Q: What does PBE0-D3(BJ)//ωB97X-D3(BJ) give for the gas-phase dissociative ionization e⁻ + WOS2 → WOS⁺ + S + 2 e⁻ (remark: not checked against measurements)?
A: The thermochemical reaction threshold ΔE(0 K) is 12.99 eV.

Task: estimate the ωB97M-V//ωB97X-D3(BJ) result for the gas-phase dissociative ionization e⁻ + Al(vinyl)Cl → Al(vinyl)⁺ + Cl + 2 e⁻ (remark: not checked against measurements).
Answer: thermochemical reaction threshold ΔE(0 K) 11.26 eV

Task: estimate the B2GP-PLYP-D3(BJ)//ωB97X-D3(BJ) result for the gas-phase dissociative electron attachment e⁻ + AlH2(nPr) → AlH2 + nPr⁻ (remark: not checked against measurements).
Answer: thermochemical reaction threshold ΔE(0 K) 3.35 eV

Task: estimate the r2SCAN-D4//ωB97X-D3(BJ) result for the dissociation of an isolated SnCl2I molecule into SnClI and Cl⁻ upon capture of a free electron (remark: not checked against measurements).
Answer: thermochemical reaction threshold ΔE(0 K) -1.41 eV

Task: estimate the CCSD(T)//ωB97X-D3(BJ) result for the gas-phase electron-impact dissociative ionization e + MoCl2Br → MoCl2⁺ + Br + 2e (remark: not checked against measurements).
Answer: thermochemical reaction threshold ΔE(0 K) 11.93 eV

Q: What does ωB97M-V//ωB97X-D3(BJ) give for the gas-phase electron-impact dissociative ionization e + ClCN → CN⁺ + Cl + 2e (parent molecule: cyanogen chloride)?
A: The thermochemical reaction threshold ΔE(0 K) is 18.48 eV.

Task: estimate the PBE0-D3(BJ)//ωB97X-D3(BJ) result for the gas-phase dissociative ionization e⁻ + CMe4 → tBu⁺ + CH3 + 2 e⁻ (parent molecule: neopentane).
Answer: thermochemical reaction threshold ΔE(0 K) 10.22 eV

Task: estimate the PBE0-D3(BJ)//ωB97X-D3(BJ) result for the electron-impact fragmentation of SnH3(NiPr2) gas into the cation SnH2(NiPr2)⁺ and the atomic anion H⁻ (remark: not checked against measurements).
Answer: thermochemical reaction threshold ΔE(0 K) 8.63 eV

Q: What does B2GP-PLYP-D3(BJ)//ωB97X-D3(BJ) give for the gas-phase ion-pair formation e⁻ + IrCp(C2Me2) → Ir(C2Me2)⁺ + Cp⁻ + e⁻ (C2Me2: 2-butyne) (remark: not checked against measurements; a ground state's spin is unsure)?
A: The thermochemical reaction threshold ΔE(0 K) is 9.99 eV.

Task: estimate the B2GP-PLYP-D3(BJ)//ωB97X-D3(BJ) result for the gas-phase dissociative electron attachment e⁻ + TaCl5(SMe2) → TaCl5⁻ + Me2S (remark: not checked against measurements).
Answer: thermochemical reaction threshold ΔE(0 K) -1.38 eV

Task: estimate the r2SCAN-D4//ωB97X-D3(BJ) result for the gas-phase dissociative ionization e⁻ + HfFCl → HfCl⁺ + F + 2 e⁻ (remark: not checked against measurements).
Answer: thermochemical reaction threshold ΔE(0 K) 13.81 eV

Task: estimate the B2GP-PLYP-D3(BJ)//ωB97X-D3(BJ) result for the gas-phase ion-pair formation e⁻ + tBuNH2 → NHtBu⁺ (rearranged) + H⁻ + e⁻ (parent molecule: tert-butylamine) (remark: not checked against measurements).
Answer: thermochemical reaction threshold ΔE(0 K) 8.59 eV